Calculated properties

| compound | symmetry | system | method | remark | result |
|---|---|---|---|---|---|
| strontium tantalum oxide Sr$_{2}$Ta$_{2}$O$_{7}$ | No. 36 | (001) plane strained biaxially by +3% | DFT (PBEsol) | - | energy relative to the unstrained structure 20.79 meV atom⁻¹; average in-plane normal stress (+ tensile, − compressive) 7.976 GPa |
| stannite SnHgCu$_{2}$Se$_{4}$ | No. 121 | (001) plane strained biaxially by +2%, remaining dimensions unchanged | AM05 | - | energy relative to the unstrained structure 7.358 meV atom⁻¹; average in-plane normal stress (+ tensile, − compressive) 2.235 GPa |
| CdCu$_{2}$GeTe$_{4}$ | No. 121 | [110]–[001] shear strain: +4.5% | DFT-LDA | - | energy relative to the unstrained structure 5.250 meV atom⁻¹; stress in shear 1.399 GPa |
| Cu | - | [001] axis strained by +3%, remaining dimensions unchanged | EAM (force field) | - | energy relative to the unstrained structure 5.548 meV atom⁻¹; σ$_{uniaxial}$ (tensile > 0) 4.975 GPa |
| Hf5TiC2N4 | C2/m | +1.5% biaxial strain in the (001) plane | r2SCAN meta-GGA | doubtful | energy relative to the unstrained structure 9.408 meV atom⁻¹ |
| parawollastonite-type CdSiO$_{3}$ | - | [010] axis strained uniaxially by +2% | DFT (PBEsol) | - | energy relative to the unstrained structure 2.415 meV atom⁻¹; σ$_{uniaxial}$ (tensile > 0) 3.047 GPa |
| PbSrGeSe$_{4}$ | No. 40 | [100]–[010] shear strain: +2.4% | PET-OMat-S (machine-learned potential) | - | energy relative to the unstrained structure -0.325 meV atom⁻¹; stress in shear 0.061 GPa |
| Hg$_{3}$S$_{2}$Se | No. 186 | (0001) plane strained biaxially by +3% | DFT-LDA | - | energy relative to the unstrained structure 11.91 meV atom⁻¹; average in-plane normal stress (+ tensile, − compressive) 2.475 GPa |
| AgAlSe2 | P-4m2 | +3% biaxial strain in the (001) plane | PET-MAD-S 1.6 (machine-learned potential) | - | energy relative to the unstrained structure 8.777 meV atom⁻¹; average in-plane normal stress (+ tensile, − compressive) 1.866 GPa |
| NbTaScYO$_{8}$ | No. 3 | [100] axis strained uniaxially by +1% | MACE-MPA-0 (machine-learned potential) | - | energy relative to the unstrained structure 0.587 meV atom⁻¹; σ$_{uniaxial}$ (tensile > 0) 1.524 GPa |
| HfWS$_{2}$Te$_{2}$ | No. 164 | (0001) plane strained biaxially by -1% | r2SCAN+D3(BJ) | doubtful | energy relative to the unstrained structure 3.222 meV atom⁻¹ |
| MoO3 | Cmcm | -1% uniaxial strain along [100] | rev-vdW-DF2 | - | energy relative to the unstrained structure 1.840 meV atom⁻¹; σ$_{uniaxial}$ (tensile > 0) -4.316 GPa |